DFT results

crystal  case  theory  remark  work of cleaving inside the MoSi₂, leaving its interfacial layer attached [J m⁻²]
the coincidence interface of tetragonal MoSi2(110) with Ru(0001)  matched at 7:19 surface cells, rotated by 4.2°, Ru strained by 1.6% and 1.3%  GGA-PBEsol  not checked against measurements; an idealized interface  4.09
coincidence interface of tetragonal MoSi2(110) with N-terminated TiN(111)  matched at 4:9 surface cells, rotated by 0.1°, TiN strained by 0.9% and 0.6%  RPBE  not checked against measurements; an idealized interface; a lower structure may exist  3.71